First-principles data

initially bare monoclinic HfO2(-111), then modified (added HCl: 3.1 per nm²), recoil ejection of HfCl from the surface, kick along the outward normal to the group HfCl as a whole, which has 5 Hf-O bonds to the surface and whose Hf lies 2.47 Å below the highest atom, 1.31 nm² cell at 0 K | r2SCAN molecular dynamics (remark: not checked against measurements) | estimated kinetic energy of outward center-of-mass motion of escaped HfClO2 for a recoil of 25.35 eV 0.21 eV | estimated kinetic energy of outward center-of-mass motion of escaped HfClO2 for a recoil of 26.74 eV 1.91 eV | estimated kinetic energy of outward center-of-mass motion of escaped HfClO2 for a recoil of 28.49 eV 3.51 eV